{"compound": "Ir self-interstitial atom diffusing along the Σ5 (310) symmetric [001] tilt grain boundary in IrAl with the CsCl structure", "method": "DFT-r2SCAN", "remark": "not checked against measurements", "defect segregation energy, E_seg, from the IrAl bulk to the boundary (negative for attraction) [eV]": -7.78}
{"compound": "diffusion of the Al vacancy along the metastable form of the coincidence interface of IrAl(110) with O-terminated α-quartz SiO2(0001)", "system": "matched at 10:6 surface cells, rotated by 0°, SiO2 strained by 1.4% and -0.6%", "method": "DFT-r2SCAN", "remark": "this method missed its lab check; an idealized interface; the clean interface may be only metastable", "defect segregation energy, E_seg, from the IrAl bulk to the boundary (negative for attraction) [eV]": 0.97}